{"compound": "Ag", "space_group": "Fm-3m", "system": "free-standing [111] nanowire (d = 1.31 nm), longitudinal transport at 300 K, 55 atoms per period", "method": "DFT-r2SCAN", "remark": "not checked against measurements; the k-mesh may miscount a channel", "ballistic conductance Gb [G₀]": 8.33, "ballistic electrical conductance divided by cross-section area [×10¹⁵ S/m²]": 0.482, "ballistic conductance per unit area normalised by its bulk value": 0.558, "σ/σ_bulk in the constant relaxation time approximation with τ = τ_bulk": 0.302}